Simulation summary

compound	space group	case	theory	result
Mg2Zn2S3Se	Pm	-	GLLB-SC	calculated minimum vertical band gap 3.970 eV
lithium peroxide (LiO)	P4_2/mmc	-	WC	electronic DOS in a window of about ±0.2 eV centered on the Fermi energy 0.420 states/eV per atom
LaLuNi6Cu4	P6/mmm	-	DFT-HSE06	formation energy -0.17 eV atom⁻¹
In2Ga2AsSb3	P-4m2	-	DFT-PBEsol	formation energy -0.11 eV atom⁻¹
Zr3Rh2In3	P-62m	-	PET-OMAD-S (machine-learned potential)	formation energy -0.63 eV atom⁻¹
CaAl2B2O7	R32	under 2 GPa	DFT-r2SCAN	relative volume change -1.786 %
K2ThSnS4	P2/m	-	MGGAC	hole effective mass (harmonic mean over directions) 0.627 m_0
CaZr2Pt3	P4/mmm	-	MACE-MPA-0 (machine-learned potential)	Hill shear modulus 35.41 GPa; Young's modulus (Voigt–Reuss–Hill average) 95.50 GPa; elastic stiffness c11 145.0 GPa; elastic stiffness c12 97.86 GPa; elastic stiffness c13 75.96 GPa; elastic stiffness c33 156.4 GPa